compound & symmetry & case & functional & result \\
\hline
Mg-La-Pt-Zn compound MgLa$_2$Pt$_3$Zn$_4$ & C222 & $\mathrm{Ag_{Zn}}$ center (site 1 of 3), 1 in every 12 substituted & DFT (r2SCAN) & density of states N(E) averaged over approximately E$_F$ ± 0.4 eV 0.483 states/eV per atom \\
Mo5Cr3N8 & Pmm2 & - & hybrid DFT (HSE06) & density of states N(E) averaged over approximately E$_F$ ± 0.4 eV 0.357 states/eV per atom \\
Ba$_2$Au$_3$Zn$_4$Ge (barium gold zinc germanide) & P$\bar{4}$m2 & $\mathrm{V_{Zn}}^{0}$ center (site 2 of 3), 30-atom supercell & DFT-PBEsol & density of states N(E) averaged over approximately E$_F$ ± 0.4 eV 0.461 states/eV per atom \\
Pt$_5$SSe$_5$Te$_4$ & P3m1 & $\mathrm{Sb_{Se}}$ center (site 4 of 5), 1 in every 15 substituted & r²SCAN+D3(BJ) & density of states N(E) averaged over approximately E$_F$ ± 0.4 eV 0.322 states/eV per atom \\
ZnCuAgGeTe$_4$ & I$\bar{4}$ & $\mathrm{Ga_{Zn}}$ center, 1 in every 5 substituted & vdW-DF2 & density of states N(E) averaged over approximately E$_F$ ± 0.4 eV 0.228 states/eV per atom \\
Zr-Pd compound ZrPd$_2$ & I4/mmm & $\mathrm{V_{Pd}}^{0}$ center, 27-atom supercell & DFT-PBEsol & density of states N(E) averaged over approximately E$_F$ ± 0.4 eV 0.569 states/eV per atom \\
cadmium selenide (CdSe) & Fm$\bar{3}$m & - & BEEF-vdW & density of states N(E) averaged over approximately E$_F$ ± 0.4 eV 0.332 states/eV per atom \\
ZnAgAu$_2$Sc$_2$Mg$_2$ & P$\bar{4}$m2 & - & HISS & density of states N(E) averaged over approximately E$_F$ ± 0.4 eV 0.407 states/eV per atom \\
Pd-Au-Ni-Sn compound PdAuNiSn$_2$ & P3m1 & $\mathrm{Sb_{Sn}}$ center (next to 3 Ni and 3 Pd), 1 in every 12 substituted & r²SCAN+SOC & density of states N(E) averaged over approximately E$_F$ ± 0.4 eV 0.365 states/eV per atom \\
W-Zn-Al compound WZnAl$_2$ & I$\bar{4}$m2 & - & r²SCAN-L & density of states N(E) averaged over approximately E$_F$ ± 0.4 eV 0.167 states/eV per atom \\
CrB-type niobium monoboride & Cmcm & $\mathrm{Al_{B}}$ center, 1 in every 14 substituted & hybrid DFT (HSE06) & density of states N(E) averaged over approximately E$_F$ ± 0.4 eV 0.201 states/eV per atom \\
rock-salt hafnium carbide & Fm$\bar{3}$m & $\mathrm{Cr_{Hf}}$ center, 1 in every 16 substituted & DFT-PBEsol & density of states N(E) averaged over approximately E$_F$ ± 0.4 eV 0.230 states/eV per atom; spin polarisation of the electronic states near the Fermi level 35.67 %; maximum site-projected spin moment 1.725 Bohr magnetons \\